First-principles data

| Compound | Case | Method | Remark | IR intensity per cell summed over both in-plane directions [km/mol] |
|---|---|---|---|---|
| amorphous SiO2 with 4.1 OH per nm² | band of the O-H stretch of hydrogen-bonded OH bonded to Si (one mode per cell) at the reacting site before the step O-H* + (O)2HfCl2* → (O)3HfCl* + HCl (earlier: HfCl4 binds at O-H and loses Cl as HCl, then the grafted group loses Cl as HCl to another O-H), 1.5 nm² cell | GGA-PBEsol | not checked against measurements; one small patch, and a learned potential made the glass; rough, from few k-points | 1200 |